{"compound": "Mg₃Be₆Ga₈Al₂N₁₆", "space_group": "P-3m1, trigonal", "method": "r2SCAN", "theoretical band-gap energy [eV]": 3.12}
{"compound": "Ba₂Sr₂Sn₃O₁₀", "space_group": "Cmce, orthorhombic", "method": "r2SCAN+rVV10", "mass per unit volume [g/cc]": 6.60, "energy relative to the most stable decomposition products [meV atom⁻¹]": 1, "cohesive energy (E_coh) [eV per atom]": 5.40}
{"compound": "IrPt(3 1 -3) surface", "space_group": "C2/m, monoclinic", "system": "slab: large", "method": "RPBE", "H₂O adsorption energy using the revised PBE functional of Hammer, Hansen and Nørskov [eV]": -0.17, "NH₃ adsorption energy using the revised PBE functional of Hammer, Hansen and Nørskov [eV]": -0.81, "difference in adsorption energies ΔΔE_ads(H₂O − NH₃) at the RPBE level [eV]": 0.64}
{"compound": "Ba₂CuO₃", "space_group": "Immm, orthorhombic", "method": "r2SCAN+rVV10", "mass per unit volume [g/cc]": 6.37, "energy relative to the most stable decomposition products [meV atom⁻¹]": -36, "cohesive energy (E_coh) [eV per atom]": 5.11}
{"compound": "Pr₃SmPd₂Sn₂O₁₄", "space_group": "Pmm2, orthorhombic", "method": "r2SCAN", "mass per unit volume [g/cc]": 7.11, "energy relative to the most stable decomposition products [meV atom⁻¹]": 8}
{"compound": "TiNi₄Cd", "space_group": "F-43m, cubic", "system": "C at an interstitial site", "method": "r2SCAN", "binding energy (BE) of one additional C atom [eV]": -1.76, "V(host + one C atom) − V(host) [Å³]": 9.2, "ΔM_tot of the cell on adding one C atom [Bohr magnetons]": 0.00}
{"compound": "TaMoO₄", "space_group": "I4₁md, tetragonal", "method": "r2SCAN", "theoretical lowest direct bandgap [eV]": 0.62}
{"compound": "IrPtZn2", "space_group": "Fm-3m", "method": "r2SCAN", "volume per atom [Å^3/atom]": 13.8}